{"compound": "Pt2Pd4B", "space_group": "Fddd", "system": "Fe substituting for Pd, 1 in 16", "method": "GGA-PBEsol", "substitution energy [eV]": 0.11}
{"compound": "La7RuPt4", "space_group": "Cm, #8", "system": "substitutional Au impurity at the Pt site (site 4 of 4), 1 of 12 replaced", "method": "HSE", "remark": "doubtful: it includes the strain energy of another functional's geometry", "substitution energy [eV]": 1.09}
{"compound": "Re2SSe3", "space_group": "P-1", "system": "Sb substituting for Se (site 2 of 3), 1 in 18", "method": "PET-OMat-S+D3(BJ) (machine-learned potential)", "substitution energy [eV]": 1.49}
{"compound": "N5S5Cl", "space_group": "C2/c, #15", "system": "substitutional Se impurity at the Cl site, 1 of 4 replaced", "method": "PBEsol+D3", "remark": "doubtful: it includes the strain energy of another functional's geometry", "substitution energy [eV]": 2.48}
{"compound": "Hf2Mn3Ga", "space_group": "R-3m", "system": "Sc substituting for Hf, 1 in 8", "method": "r²SCAN", "substitution energy [eV]": 0.23}
{"compound": "CdHgS2", "space_group": "P3m1", "system": "I substituting for S (next to 4 Cd), 1 in 16", "method": "r2SCAN+D3(BJ)-ATM", "substitution energy [eV]": 1.03}
{"compound": "Cs2NaFeBr6", "space_group": "I4/mmm, #139", "system": "substitutional Ba impurity at the Cs site, 1 of 6 replaced", "method": "GGA-PBEsol", "remark": "not the ground state", "substitution energy [eV]": -2.22}
{"compound": "Zr2Ti2VN5", "space_group": "R-3m, #166", "system": "substitutional Hf impurity at the Zr site, 1 of 8 replaced", "method": "GGA-PBEsol", "remark": "doubtful: the cells may differ in a second way, such as a distortion that only some of them made, so their differences needn't come from the stated change", "substitution energy [eV]": -0.03}